First-principles data

Formula & Case & Functional & Remark & Initial-state In 1s core-level shift (CLS) from the mean In binding energy in the defect-free film [eV] & Initial-state In 1s core-level binding energy shift relative to the same atom in the defect-free structure [eV] \\
\hline
amorphous form of InGaZnO$_{4}$ & In atom (bonded to 6 O; 3.56 Å from the defect) at an O vacancy (charge 0; the missing O was bonded to 1 In, 1 Ga and 2 Zn; nearest metals In at 1.7 Å, Ga at 1.7 Å, Zn at 2.4 Å, Zn at 2.8 Å and In at 3.6 Å) & r2SCAN & not checked against measurements; a learned potential made the glass; with the core hole its sign may differ & -0.30 & -0.16 \\